compound, system, theory, hole effective mass (harmonic mean over directions) [m_e], ΔE vs. the undeformed cell [meV per atom], uniaxial stress (tension positive) [N/m]
Mo₂SeS₃, "two-dimensional structure, -1.6% uniaxial strain along a shortest lattice vector", PBEsol, 0.611, 3.319, -2.199